Crystal; Space group; Method; Result
FeSb3P4O16; Pm; r2SCAN+U; "P 3p electron count per atom (filled states) 1.1; centre of gravity of the occupied P 3p states with respect to the top of the valence band -6.37 eV; O 2p electron count per atom (filled states) 5.0; centre of gravity of the occupied O 2p states with respect to the top of the valence band -4.26 eV"
AlGa6; P4/nbm; r²SCAN; "width of the hyperbolic region 0.00 eV; avg. Im ε_inter for λ from 800 to 2500 nm 98"
Ba3CaP2N6; P-3m1; r²SCAN; "DOS effective mass md* of the conduction band 0.52 mₑ; Nc at 300 K 9.4e+18 per cm³; ΔE to next CB 1.62 eV; effective mass of holes 1.0 mₑ; hole density-of-states effective mass 1.6 mₑ; VB effective density of states at 300 K 5.1e+19 per cm³"
Zn2CoSi; P63/mmc; r²SCAN; V/N 13 Å³/atom